{"compound": "Pd2Au2Al", "space_group": "I4/mmm", "method": "SCAN+rVV10", "N(E) within ~0.2 eV of EF [states/eV per atom]": 0.275}
{"compound": "MgZn5SeTe5", "space_group": "P3m1", "method": "SCAN0", "computed lowest direct bandgap [eV]": 3.132}
{"compound": "Ti3Au5", "space_group": "P4/mmm", "method": "PET-OMat-S (machine-learned potential)", "volume per atom [Å³/atom]": 17.2}
{"compound": "Hf3TiSe5Te3", "space_group": "P3m1", "system": "+2.4% uniaxial strain along [1-100], other dimensions held", "method": "HSE06+D3(BJ)", "N(E) within ~0.4 eV of EF [states/eV per atom]": 0.194}
{"compound": "Bi3In3ZrTe8", "space_group": "R-3m", "method": "PET-OMAD-S (machine-learned potential)", "E_f [eV/atom]": -0.34}
{"compound": "ordered InP0.25As0.25Sb0.5", "space_group": "C2", "method": "PET-OMat-S (machine-learned potential)", "isotropic aggregate VP [km/s]": 3.759, "vt (polycrystal) [km/s]": 2.081, "Debye temperature (elastic) [K]": 217.2}
{"compound": "C5N4", "space_group": "R3c", "system": "(11-20) biaxial strain, ε = +2%", "method": "PBEsol+D3(BJ)", "remark": "doubtful", "harmonic average of the effective mass of holes over crystal directions [m₀]": 3.478}
{"compound": "KScIn2Br6", "space_group": "R3", "method": "HSE06", "computed Eg [eV]": 3.28}